Crystal; Symmetry; Theory; Result
Mg5Au2Zn intermetallic; Pbam, #55; r²SCAN; "interband part of Im ε(ω) at a photon energy of 0.5 eV 147; interband part of Im ε(ω) at a photon energy of 0.75 eV 87; interband part of Im ε(ω) at a photon energy of 1 eV 56; interband part of Im ε(ω) at a photon energy of 1.25 eV 37; interband part of Im ε(ω) at a photon energy of 1.5 eV 22; interband part of Im ε(ω) at a photon energy of 2 eV 14"
TiCrPt6 intermetallic; P4/mmm, #123; r²SCAN; "density of states at the Fermi level with spin-orbit coupling 0.86 per eV per atom; cohesive energy including spin-orbit coupling 5.50 eV/atom"